ordered Hf0.5Zr0.5O2 [Pc], (F(O) + Al(Zr)) complex, polar orthorhombic phase, alternating Hf/Zr (001) layers, charge state -2, O site coordinated by 2 Zr (2.04–2.16 Å) and 1 Hf (2.13 Å)
functional: r2SCAN
QTAIM charge of a single O atom 2.1 Å away from the defect centre: -1.39 e
mean Bader charge on 2 O atoms at 2.3 Å from the defect centre: -1.43 e
QTAIM charge of a single O atom 2.4 Å away from the defect centre: -1.43 e
QTAIM charge of a single O atom 2.6 Å away from the defect centre: -1.27 e
QTAIM charge of a single O atom 2.9 Å away from the defect centre: -1.41 e
QTAIM charge of a single Zr atom 3.1 Å away from the defect centre: 2.23 e